[transition-state theory on HSE06-D3(BJ)//r²SCAN+rVV10] a-HfO₂ with a surface OH coverage of 6.7 per nm², reaction Hf(NMe2)4 → HfC8H24N4(H)* (in which the surface's O-H bond parts, with what it took from the surface in brackets; Hf(NMe2)4 = tetrakis(dimethylamido)hafnium) at a full inhibitor layer of pinacolborane (bound by HBpin + H* → BC6H12O2* + H2; 3.3 per nm²), surface cell area 1.19 nm², p = 10 Pa (remark: not checked against measurements; a higher saddle may lie on the way; one patch of a glass that a learned potential made; the product can fall back, so it assumes a further step that takes 1 s; with estimated vibrations): log10 of the site-normalised net rate (s⁻¹) at 150 °C, parallel reactions not considered = -42.8, log10 of the site-normalised net rate (s⁻¹) at 250 °C, parallel reactions not considered = -38.6, log10 of the site-normalised net rate (s⁻¹) at 350 °C, parallel reactions not considered = -35.7